Calculated properties

We ran PBE0-D3(BJ) on the gas-phase reaction InF → In + F (remark: not checked against measurements; spin-orbit coupling is treated only roughly) and found that its bond dissociation enthalpy at 298 K is 507.4 kJ/mol and its reaction entropy at 298 K and 1 bar is 96 J/(mol K).

We ran r²SCAN on an In atom (bonded to 6 O; 2.69 Å from the defect) at interstitial H (charge -1; as a hydroxyl; nearest metals Zn at 2.3 Å, In at 2.4 Å, In at 2.7 Å, In at 2.8 Å and In at 3.0 Å) in amorphous In-Ga-Zn-O (In:Ga:Zn = 3:1:2) (remark: such values missed their lab check, which had only other elements; a learned potential made the glass; metals trap two of the electrons, and in HSE06 such forms are almost never as stable as charge +1; includes a lasting rearrangement of the glass; the sign means little, as η is near 1) and found that its quadrupole coupling C_Q of ¹¹⁵In is -155 MHz and its field-gradient asymmetry η is 0.92.